Calculated properties

Task: estimate the an optimally tuned hybrid with spin-orbit coupling result for sillenite-type Bi₁₂O₂₀Ti.
Answer: computed band gap 3.40 eV
Experiment gives it a band gap of 3.1 eV (sillenite, single crystal).

Task: estimate the r²SCAN+rVV10 result for Na₂S₄SnZn [#82].
Answer: volume 23.9 Å³ per atom

Q: What does r²SCAN+D4 give for Y2UO6 [P-3m1]?
A: The energy of formation is -3.77 eV per atom.

Q: What does r²SCAN+rVV10 give for ThAuBi [P-6m2]?
A: The volume is 26.4 Å³ per atom.

Task: estimate the r²SCAN+rVV10 result for NiTa2Se3S2 [Cmcm].
Answer: computed band gap 0.00 eV

Q: What does HSE06 hybrid DFT give for scandium oxide chloride [#63]?
A: The computed least direct gap is 6.05 eV.

Task: estimate the HSE06+D3 result for AsLiSr [#62].
Answer: energy of formation -1.25 eV per atom

Task: estimate the r²SCAN+rVV10 result for AgBi₂ClS₃ [#11].
Answer: field gradient Vzz at Cl -5.27 10²¹ V/m², asymmetry η of the gradient at Cl 0.72, quadrupole resonance frequency of ³⁵Cl 5.63 MHz and quadrupole coupling of ³⁵Cl 10.41 MHz

Q: What does r2SCAN meta-GGA give for Rb2SiO3 [Cmcm]?
A: The density is 3.72 g/cm³, the energy above competing phases is 28 meV/atom and the cohesive energy is 4.92 eV/atom.

Q: What does r2SCAN meta-GGA give for C₂Hf₃Pb₂Zr [#156]?
A: The density is 12.19 g/cm³, the energy above competing phases is 0 meV/atom, the cohesive energy is 6.45 eV/atom and the states at Fermi level is 0.39 per eV per atom.

Q: What does r²SCAN+rVV10 give for Br₂ClCsGe [#63] (gap: G0W0, wavelength: 589, thickness: 500)?
A: The computed Kane energy of the transition across the least direct gap is 2.90 eV.

Q: What does DFT (PBEsol) give for PdRhSi [#216]?
A: The density is 9.03 g/cm³ and the states at Fermi level is 0.39 per eV per atom.